First-principles data

1. ZrTaRu [Cmcm]: r2SCAN mean Bader effective charge QB of Zr 1.43 e, mean Bader effective charge QB of Ta 0.16 e, mean Bader effective charge QB of Ru -1.59 e
2. Na₂ThSnTe₄ [P2/m, no. 10]: HSE06 calculated smallest direct band-gap energy Eg,dir 1.32 eV, calculated Eg (with SOC) 1.10 eV, calculated minimum vertical band gap in the presence of SOC 1.28 eV